a Ge dangling bond (backed by two Si and one Ge) with B in place of the Ge near the interface of SiO2 on relaxed Si0.25Ge0.75(001), 1.4 Å into the Si0.25Ge0.75 from interface 1 | r2SCAN meta-GGA (remark: one site in one model; not checked against measurements) | passivation reaction energy (negative if exothermic) exchanging atoms with α-rhombohedral B and Ge (Fermi level at mid-gap of Si0.25Ge0.75): 0.57 eV